First-principles data

Mo2Ag2CoAl3 (space group P4mm) / HISS / net magnetization: 0.5 μB per atom
Co1 Pb1 Sc2 (space group P4/mmm) / HISS (remark: doubtful) / net magnetization: 0.2 μB per atom
As2 Ni11 Sb1 (space group Amm2) / PBE / net magnetization: 0.0 μB per atom
Ag1 Co8 Ni1 Pt2 (space group P2/m), +2% uniaxial strain along [010], other dimensions held / r²SCAN / net magnetization: 1.4 μB per atom
gadolinium oxychloride (GdOCl) (space group P4/nmm), +3% uniaxial strain along [001] / optB86b-vdW+U+SOC / net magnetization: 2.3 μB per atom
Mn1 Pd6 Ta1 (space group P4/mmm), at 10 GPa / LDA / net magnetization: 0.6 μB per atom
Co7 Sn1 (space group Fm-3m) / OFR2 / net magnetization: 1.3 μB per atom
Co6 Nb1 Ti5 (space group Cmmm) / mBEEF / net magnetization: 0.6 μB per atom
Ca1 Co1 Mo1 O6 Sr1 (space group P42/m) / HSE06 / net magnetization: 0.3 μB per atom
TiCoGe (space group P-62m) / TM / net magnetization: 0.1 μB per atom
Cr2Cu4Al5In3 (space group C2) / v2-sregTM / net magnetization: 0.4 μB per atom
C4H16Cl4FeN2 (space group P21/c), at 1 GPa / LDA+U / net magnetization: 0.1 μB per atom
Ge1 La1 Mn1 (space group P4/nmm), +2% uniaxial strain along [001], other dimensions held / HSE06 / net magnetization: 1.3 μB per atom
Co3 Fe4 Ni1 (space group Pmmm) / GAM / net magnetization: 2.3 μB per atom
Mn1 Nb1 Zn6 (space group P4/mmm) / r2SCAN+rVV10 / net magnetization: 0.3 μB per atom
Mn4Co5 (space group I4/mmm) / HSE06 / net magnetization: 2.6 μB per atom